{"formula": "HgZn3MnZr", "sg": "R3m", "case": "uniaxial strain ∥ [0001]: +0.8%", "xc": "AM05", "density of states within about 0.2 eV of the Fermi level [states/eV per atom]": 0.489, "spin polarisation near the Fermi level [%]": -32.41, "largest spin moment on one atom [μB]": 2.470}
{"formula": "Ta3Ru2", "sg": "R-3m", "xc": "MACE-MPA-0 (machine-learned potential)", "lowest optical phonon at the zone centre (negative if imaginary) [cm⁻¹]": 36.03}
{"formula": "Mg3Sr2BaO6", "sg": "C2", "case": "under +1.5% shear between [100] and [010]", "xc": "r2SCAN", "mean electron mass [electron masses]": 0.42}
{"formula": "SiS2", "sg": "P63/mmc", "xc": "r²SCAN+D3(BJ)", "energy of formation [eV per atom]": -0.24, "expt.": "SiS2 (Ibam): formation enthalpy = -250.6 kJ/mol (298 K)"}
{"formula": "Ge3TeS3Se2", "sg": "P3m1", "xc": "MVS", "density of states within about 0.2 eV of the Fermi level [states/eV per atom]": 0.273}
{"formula": "NiW4", "sg": "I4/m", "case": "biaxially strained by -3% in the (001) plane, cell otherwise fixed", "xc": "r2SCAN", "mean distance to the nearest neighbour [Å]": 2.618, "shortest distance from Ni to its first shell of neighbours [Å]": 2.628, "longest distance from Ni to its first shell of neighbours [Å]": 2.628}
{"formula": "baddeleyite-type TaNO", "case": "under +1.5% shear between [001] and [010]", "xc": "PBEsol", "energy relative to the unstrained cell [meV/atom]": 0.858, "shear stress [GPa]": 1.734}
{"formula": "InSc4YN6", "sg": "P3m1", "xc": "GW (G0W0 from HSE06)", "calculated band gap [eV]": 1.48}
{"formula": "Sr2Pd3AgBi4", "sg": "P-4m2", "xc": "HSE06", "density of states within about 0.2 eV of the Fermi level [states/eV per atom]": 0.367}
{"formula": "ZnCsAs3O6", "sg": "R3", "xc": "r2SCAN", "remark": "doubtful", "hole mass (harmonic mean over directions) [m_e]": 1.307}
{"formula": "UCoGe", "sg": "P63/mmc", "xc": "HSE06", "remark": "doubtful: it includes the strain energy of another functional's geometry", "energy of formation [eV per atom]": -0.40}
{"formula": "Fe2Si", "sg": "P4/mmm", "case": "alternating spin-up and spin-down (110) planes", "xc": "PBEsol", "volume [Å³ per atom]": 10.3}
{"formula": "Co4Ga3Al", "sg": "R-3m", "case": "at 1.5 GPa", "xc": "HSE06", "calculated band gap [eV]": 0.00}
{"formula": "Bi2Sn3P6", "sg": "R3m", "xc": "PBEsol", "energy of formation [eV per atom]": 0.03}
{"formula": "CdInSbTe", "sg": "R3m", "xc": "SevenNet-0+D3(BJ) (machine-learned potential)", "elastic constant C44 [GPa]": 7.39, "Poisson's ratio (Hill average)": 0.400, "longitudinal speed of sound in a polycrystal [km/s]": 3.031, "transverse speed of sound in a polycrystal [km/s]": 1.239, "elastic Debye temperature [K]": 127.5}
{"formula": "Al3P2As", "sg": "P3m1", "xc": "PET-MAD-S 1.6 (machine-learned potential)", "lowest optical phonon at the zone centre (negative if imaginary) [cm⁻¹]": 80.16}